First-principles data

Rh in Fm-3m, substrate-free layer, 2.29 nm thick, parallel to the (110) plane, 17 atomic layers by r²SCAN (remark: not checked against measurements; magnetic here, unlike the bulk, perhaps spuriously) => excess energy over the bulk crystal (0 K) 0.194 eV/atom, excess energy per nominal surface area (0 K) 2.58 J/m²
beta-Si3N4 in P6_3/m, Al at an interstitial site by G₀W₀@r2SCAN + r2SCAN relaxation energies (remark: a lower state may be missing; a charge may not be stable; the host's gap may be too narrow; not converged with the cell's size; not checked against measurements) => transition level above valence band (+2/+1) 1.66 eV